| formula | space group | system | method | result | experiment |
|---|---|---|---|---|---|
| cubic aluminum arsenide(110) | - | 12.0 Å thick film | DFT-PBEsol | surface energy 0.81 J/m² | - |
| CoPdSi2 | P21 | (001) surface, 9.2 Å film | DFT-PBEsol | work function 4.82 eV | - |
| bcc indium(110) | - | 7.9 Å thick film | DFT (LDA) | work function 4.03 eV | In (I4/mmm): work function 4.2 eV (clean surface in vacuum) |
| CuPt-ordered InGaP2 | R3m, no. 160 | substitutional Pb impurity at the In site (Pb(In)), substitution level 1/7 | mBJ | calculated widest gap near the Fermi level 1.139 eV; calculated gap between filled and empty levels 0.100 eV | undoped Ga0.5In0.5P (CuPt-ordered, R3m): band gap 1.85 eV (298 K, ordered alloy, smallest gap observed) |